Calculated properties

Q: What does HISS give for gallium substituting for hafnium near the interface of amorphous HfO2 on amorphous InGa3Zn2O8 (5.8 Å deep in the a-HfO2 layer measured from interface 2, bonded to 7 O) (remark: one site in one model; a metastable level in HSE06; involves a charge at which the stack's own anions bond to each other; the same calculation in HSE06 missed its lab check)?
A: The thermodynamic charge-state transition energy (+1/0) measured from the valence band top of amorphous InGa3Zn2O8 is 2.48 eV.

Q: What does harmonic transition-state theory on rev-vdW-DF2 give for the reaction Co(EtCp)2* → Co(EtCp)* + (EtCp)* on Si-terminated CoSi2(111) precovered with 2.7 N(CH3)2 per nm² (1.49 nm² of surface per periodic cell) (remark: this method missed its lab check on clean surfaces' barriers; may be too fast, as any rise to the separated fragments isn't counted)?
A: The decadic logarithm of the forward rate coefficient in s⁻¹ at 200 °C is -14.3, the decadic logarithm of the forward rate coefficient in s⁻¹ at 300 °C is -9.7, the decadic logarithm of the forward rate coefficient in s⁻¹ at 400 °C is -6.5 and the common logarithm of the reaction probability per surface collision from the gas phase at 300 °C, layer blocking not included is -17.2.

Q: What does LAK on r2SCAN geometries give for Ge (Fd-3m) doped with 1.56 at.% substitutional Cd (6.8×10²⁰ cm⁻³) (non-SOC calculation, ordered array of neutral impurities, host at its undoped r2SCAN lattice constants, conduction band edge defined at L) (remark: not checked against measurements)?
A: The p/NA is 2.

Task: estimate the RPBE//rev-vdW-DF2 result for the SiH2Cl2 adsorbate on the Si termination of Mo3Si(110) with an existing N(CH3)2 adlayer (3.7 N(CH3)2 nm⁻²) (1.35 nm² of surface per periodic cell) (remark: the same calculation in rev-vdW-DF2 missed its lab check on clean surfaces; the layer rearranges into a higher form than its reference, and a lower one may exist; the search may have missed a lower arrangement of the layer).
Answer: ΔE_ads (negative for stable adsorption) -0.25 eV

Task: estimate the DFT (LDA) result for zinc blende AlN co-doped with 12.5% Li and 25% Si on the cation sites (fully relaxed Al30Si12Li6N48 supercell, one special quasi-random structure) (remark: the same calculation in HSE06 missed its lab check).
Answer: calculated bandgap (counting any defect levels) 1.0 eV

Q: What does hybrid DFT (HSE06) give for substitutional Co on the Al site in alpha-Al2O3 (charge -1, spin 3/2, about C3 symmetry, nucleus: Al with 6 O at 1.81 to 1.99 Å, 3.18 Å from the atom with the most spin, mean of 3 alike) (remark: the isotropic part lacks core polarization)?
A: The ²⁷Al principal hyperfine constant Aii (smallest in magnitude) is -0.69 MHz, the aluminum-27 A-tensor principal value ranked second by magnitude is -0.85 MHz and the largest-magnitude principal component of A(²⁷Al) is 1.00 MHz.

Task: estimate the HSE06-D3(BJ)//r2SCAN+rVV10 result for the etch step *Zr + *OH + HBr(g) → *Zr-Br + H2O(g) (HBr turning OH into H2O; once the site has reacted with 1 HBr) on unmodified (-111) face of monoclinic-phase ZrO2 (simulation cell with a 1.33 nm² cross-section parallel to the surface) (remark: not checked against measurements; a higher saddle may lie on the way).
Answer: highest overall barrier between any state and a later state, with the desorption step counted 0.43 eV

Q: What does DFT (r2SCAN) give for interstitial O near the interfaces of Hf0.5Zr0.5O2 on an interfacial SiO2 layer on Si(001) (0.2 Å into the amorphous SiO2 from interface 3, the second interface of SiO2 with Hf0.5Zr0.5O2, bonded to 1 Hf + 2 Si at charge -2) (remark: one site in one model; shallow levels aren't counted)?
A: The charge state stable for all Fermi levels in the Si band gap is -2 e.

Task: estimate the HSE06-D3(BJ)//r2SCAN+rVV10 result for the reaction O-H* + ZrCl4 → O-ZrCl3* + HCl (first ligand exchange) on OH-functionalized amorphous InGaZnO4 (6.9 groups/nm²) (calculated in a cell of 1.16 square nanometers) (remark: r2SCAN+rVV10 missed its lab check on barriers; a higher saddle may lie on the way; one patch of a glass that a learned potential made; other bonds change too).
Answer: ΔE‡ relative to the adsorbed reactants 1.44 eV, transition state energy ETS referenced to the non-interacting reactants -1.71 eV, activation barrier for the reverse reaction, starting from the adsorbed products 0.10 eV and overall barrier height including desorption, max(Ej − Ei) over all states i and later states j 1.67 eV

Q: What does a mean-field microkinetic model on optB88-vdW//rev-vdW-DF2 (worse than guessing on published processes) give for ruthenium thermal ALD on the Ru(10-11) surface by alternating Ru(DMBD)(CO)3 and NH3 pulses (doses: 10 Pa for 2 s then 100 Pa for 10 s, with 5 s purges, dmbd: 2,3-dimethylbutadiene) (remark: this model missed its lab check; the precursor already loosens a ligand as it lands; the model has no sink for the precursor's carbon, so any that stays limits growth; no sign that the precursor is stable)?
A: The ALD process window, max. temperature (50–400 °C scanned) is 400 °C.

Q: What does HISS give for substitutional Fe on the Si site in Si2N2O in Cmc2_1, orthorhombic (spin state with total moment 4 μB for defect charge 0 and 5 μB for defect charge -1)?
A: The total mass-weighted distortion ΔQ (0/-1) is 1.10 amu^½ Å and the maximum ionic displacement between the 0 and -1 charge states is 0.10 Å.

Task: estimate the HSE06 ΔSCF on r2SCAN+rVV10 geometries result for an F atom (bonded to C, and to Hf of the surface; F-C 1.48 Å, F-surface Hf 2.35 Å) of intact adsorbed hexafluorobutadiene on bare monoclinic HfO2(001) (coverage 0.95 per nm²) (remark: its lab check passed, but had no case like this; the surface is metastable, as it has a lower form; at best metastable, as a reacted form is lower; a bond of the surface opens).
Answer: EB(F 1s) (adsorbate-free surface E_vac = 0, calibrated to one experimental line) 692.45 eV

Q: What does hybrid DFT (HSE06) give for V_Zn-mediated Mg_Zn diffusion in cubic ZnS (path: the lowest for long-range travel, charge -2) (remark: a rival form or path lies close; not checked against measurements)?
A: The minimum eigenvalue of ΔPij = Pij(saddle) − ⟨Pij(ground state)⟩, averaged over orientations, P being the elastic dipole tensor (positive for expansion) is -5.3 eV, the second-largest eigenvalue of the migration dipole tensor P_sad − ⟨Pgs⟩, ground state averaged over its orientations, positive sign for dilation is -1.5 eV and the largest principal value of the saddle-point elastic dipole tensor relative to the orientationally averaged ground-state dipole tensor (positive for lattice expansion) is 2.3 eV.

Task: estimate the HISS result for a Ga dangling bond (backed by two As and one O) with Si in place of the Ga near the interface of Al2O3 on Ga-terminated GaAs(001) (bottom cation-terminated (001) GaAs/Al2O3 interface #2, site 0.5 Å into GaAs) (remark: one site in one model; one charge is only metastable; the same calculation in HSE06 missed its lab check).
Answer: +2/+1 CTL relative to the GaAs VBM -0.15 eV and 0/-2 CTL relative to the GaAs VBM 2.14 eV

Task: estimate the DFT (r2SCAN) result for C_O-H complex near the a-HfO2/a-In3GaZn2O8 interface (a-In3GaZn2O8 side of interface 2, d = 6.4 Å) (remark: one site in one model; includes a wider rearrangement of the stack; not checked against measurements).
Answer: energy released on binding a free H atom, with the defect in charge state +4 both before and after 0.88 eV

Q: What does r2SCAN with half a core hole give for an O atom (of a hydroxyl; neighbours Ga at 1.88 Å (which has 4 O), Ga at 1.95 Å (5 O); H at 1.011 Å; 1.01 Å from the defect) at interstitial H (charge +1; as a hydroxyl; nearest metals Ga at 2.3 Å, Ga at 2.5 Å, Ga at 2.5 Å, Ga at 2.9 Å and Zn at 3.0 Å) in amorphous In-Ga-Zn oxide (In:Ga:Zn = 2:3:1) (1 eV broadening, energy scale calibrated to ZnO's measured peak) (remark: not checked against measurements; a learned potential made the glass; includes a lasting rearrangement of the glass)?
A: The O K-edge XANES peak height (absolute cross section, peak 1 of 3) is 0.61 Mb, the peak absorption cross section at the oxygen K edge (2nd peak out of 3) is 1.06 Mb and the O K-edge absorption cross section at the 3rd of 3 peaks is 1.56 Mb.